Simulation summary

## ordered Zr1.5Ti0.5N (Amm2)
DFT-PBEsol results
cell volume per atom: 15 Å^3/atom

## GaAl2P3 (Imm2), ε_[100] = -2%, uniaxial
DFT-PBEsol results
energy relative to the unstrained structure: 3.423 meV per atom
uniaxial stress (+ tensile, − compressive): -2.669 GPa

## indium selenoiodide (C2/m)
r²SCAN+D3(BJ) results
E_f: -0.8 eV per atom

## ordered Sn0.25Ge0.75 (R3m), under biaxial strain of +1.5% in the (0001) plane
revTPSS results
density of states within about 0.2 eV of the Fermi energy: 0.060 states/eV per atom
energy relative to the unstrained structure: -7.622 meV per atom
mean in-plane stress σ_∥ (positive = tensile): 2.104 GPa

## zinc blende indium phosphide (F-43m), +2% equibiaxial strain in (110), other strain components zero
CHGNet 0.3.0 (machine-learned potential) results
energy relative to the unstrained structure: 6.531 meV per atom
mean in-plane stress σ_∥ (positive = tensile): 1.861 GPa

## monoclinic Ga2S3 (Cc), -1.2% biaxial strain in the (001) plane
DFT-PBEsol results
computed direct gap E_g,dir: 1.761 eV
experiment: unstrained Ga2S3 (α, monoclinic, Cc): optical gap 3.44 eV

## BaIr (P63/mmc)
TM results
E_f: 0.0 eV per atom

## LiAuS (Cmcm)
PBEsol on HSE06 bands + spin-orbit coupling results
mean mobility of electrons over crystal directions at 300 K: 66.92 cm²/(V s)
hole mobility at 300 K averaged over x, y and z: 40.76 cm²/(V s)